Computed values

According to r2SCAN, YH3 (P-3c1) has an electrons per atom (filled shells, Y 4d) of 1.9, a band centre from the valence band top (filled shells, Y 4d) of -3.72 eV, an electrons per atom (filled shells, H 1s) of 1.2 and a band centre from the valence band top (filled shells, H 1s) of -4.02 eV. According to r2SCAN, AlNi2Sc2 (Immm, No. 71) has a resistivity times mean free path along worst axis of 37.2 ×10⁻¹⁶ Ω m². At the r2SCAN+U level, FeBi2SrO6 (R3, No. 146) shows a nearest neighbours (Fe–O) of 2.01 Å, a nearest neighbours (Bi–O) of 2.23 Å and a nearest neighbours (Sr–O) of 2.41 Å. When CrCsI3 (Pbcn) is measured, the ordered moment is 3.16 μB (β, for Cr, 1.2 K, neutron diffraction). At the HSE06 level, CrCsI3 (Pbcn, No. 60) shows a sizes of the largest moments within atomic spheres (Cr) of 3.70 μB. According to r2SCAN, Zn2Au3Cu4 (P-1, No. 2) has a resistivity times mean free path along worst axis of 9.93 ×10⁻¹⁶ Ω m². At the r2SCAN level, Fe3Al (Fm-3m) shows a states at the Fermi level of 1.13 per eV per atom. According to r2SCAN, AgAu2Sn2 (Immm) has a unscreened plasma energy of free electrons of 7.65 eV, a least unscreened plasma energy over polarisations of 6.09 eV, a lowest plasmon of 9.93 eV, a plasmonic quality −ε1/ε2 at 633 nm of 1.5, a sunlight absorbed by an opaque piece of 19 % and a daylight through a 10 nm film of 23 %. At the r2SCAN+rVV10 level, Tl4La3PuS8 (R-3m) shows a theoretical band gap with spin-orbit coupling of 0.81 eV.